Calculated properties

- α-cristobalite SiO2(101) with 4.9 single silanols per nm², surface O atom (bonded to H and Si, and to Ta of the adsorbate; donating an H bond to O; 0.1 Å below the adsorbate-free surface's top heavy atom) beside intact adsorbed Ta(OEt)5, coverage 0.61 per nm²: r²SCAN ΔSCF on r²SCAN+rVV10 geometries (remark: its lab check passed, but had no case like this) O 1s XPS peak position on a binding-energy scale zeroed at the adsorbate-free surface's vacuum level and calibrated with one measured line 538.54 eV, O 1s binding energy shift relative to the substrate peak 0.57 eV, initial-state contribution to the O 1s core-level shift relative to the substrate peak 0.68 eV, ΔBE_final(O 1s) vs. substrate peak -0.11 eV